{"formula": "Zr₃Nb₃Hg₂", "sg": "R32, No. 155", "case": "(1,1) superlattice", "xc": "PBE", "calculated band gap [eV]": 0.00}
{"formula": "CuAgIn₅Sn", "sg": "P4mm, No. 99", "case": "(1,1) superlattice", "xc": "WC", "density of states within about 0.4 eV of the Fermi energy [states/eV per atom]": 0.394}
{"formula": "Mo₂W₂S₄Se₃Te", "sg": "Pm, No. 6", "case": "(2,2) superlattice", "xc": "LDA", "remark": "doubtful: it includes the strain energy of another functional's geometry", "enthalpy of formation [eV/atom]": -0.78}
{"formula": "NiCuAl", "sg": "P3m1", "xc": "RPBE", "density of states within about 0.4 eV of the Fermi energy [states/eV per atom]": 0.584}
{"formula": "Mn₂Co₂SbAs", "sg": "P4̄m2, No. 115", "case": "(1,1) superlattice", "xc": "PET-OMat-S (machine-learned potential)", "enthalpy of formation [eV/atom]": -0.15}
{"formula": "rock-salt barium selenide", "xc": "PBEsol", "mh* (harmonic average over directions) [m₀]": 0.434}
{"formula": "CoCuIn", "sg": "P3m1, No. 156", "xc": "PBE", "density of states within about 0.4 eV of the Fermi energy [states/eV per atom]": 0.983, "spin polarization ratio near the Fermi energy [%]": -59.79, "largest single-site spin moment (m_max) [μB]": 1.474}
{"formula": "wurtzite AlP", "sg": "P63mc", "xc": "r2SCAN", "mh* (harmonic average over directions) [m₀]": 0.461}